Computed values

At the r2SCAN+rVV10 level, the (010) surface of calcium indium iodide (CaInI3) (Cmcm, no. 63) shows an ionization potential of 5.67 eV.

According to r2SCAN+rVV10, molybdenum aluminum bismuth antimonide (MoAl31Bi16Sb16) (C2, no. 5) has a largest atomic moment of 2.19 μB, a magnetisation of 0.02 T and a lead of parallel spins over the best other order of 1 meV per magnetic atom.

According to r2SCAN meta-GGA, Cu2ZnSiTe2S2 (C2, no. 5) has a volume of 22.0 Å³/atom.

According to r2SCAN meta-GGA, NbZn5 (P4/mmm) has a density of 7.94 g/cm³, an energy above competing phases of 50 meV/atom, a cohesive energy of 2.39 eV/atom and a states at Fermi level of 0.53 per eV per atom.